{"compound": "h-BN", "space_group": "P6₃/mmc", "system": "nearest-neighbor Al_B–B_N pair, at the measured lattice, charge -1, spin 1/2, about Cs symmetry, nucleus: B with 2 N at 1.46 Å and 1 B at 1.62 Å, 1.62 Å from the atom with the most spin, mean of 2 alike", "method": "PBEsol on HSE06 geometries", "a_iso(¹¹B) [MHz]": -11.6, "dipolar hyperfine coupling T of ¹¹B (A∥ = a_iso + 2T) [MHz]": 4.05, "¹¹B quadrupolar coupling constant CQ [MHz]": 4.02, "Voronoi spin population of the atom [electrons]": 0.054}